PBEsol ΔSCF on r2SCAN+rVV10 geometries gives a surface Co atom (bonded to H and 9 Co; level with the adsorbate-free surface's top heavy atom; one of 6 alike) beside reacted AsH3 (split into As (on Co) and 3 × H (on Co)) on bare Co(0001) (coverage 1.19 per nm²) (remark: its lab check passed, but had no case like this; other products may be lower; about the mean of a spin-split line) a binding energy offset of the cobalt 2p3/2 photoemission peak from the substrate's own peak of -0.17 eV.